Computed values

Crystal	Space group	System	Method	E(compound) − E(competing-phase mixture) in DFT-LDA [meV atom⁻¹]
Zr2Ge	I4/mcm	compare: mixture	LDA against the same mixture relaxed again	-22